First-principles data

crystal	symmetry	case	method	result
tetragonal Bi2YTm(001)	No. 141	-	r2SCAN meta-GGA	adsorption energy of H by r2SCAN 0.79 eV; adsorption energy of CO by r2SCAN -0.78 eV; adsorption energy of H less that of CO by r2SCAN 1.57 eV
monoclinic IrNi40CuTe32(001)	No. 6	slab: large	r2SCAN meta-GGA	adsorption energy of H by r2SCAN -0.44 eV; adsorption energy of S by r2SCAN 0.50 eV; adsorption energy of H less that of S by r2SCAN -0.93 eV